DFT results

Compound  Case  Method  Remark  Log10 of the uptake rate on bare Si over that on Si2N2O (400 °C)  Log10 of the uptake rate on bare Si over that on Si2N2O (500 °C)  Log10 of the uptake rate on bare Si over that on Si2N2O (600 °C)
bare Si(100), with buckled dimers (p(2×2)) versus amorphous Si2N2O with 1.7 NH2, 3.4 OH and 3.4 NH per nm²  initial uptake of SiH3Cl with no inhibitor, precursor at 10 Pa  transition-state theory on r2SCAN+rVV10 (no better than guessing on published processes)  this method missed its lab check on sticking probabilities; first steps on ideal surfaces, not a film's selectivity; one patch of a glass that a learned potential made; the slab has a lower form; this approach missed its lab check on selectivity  4.5  3.9  3.1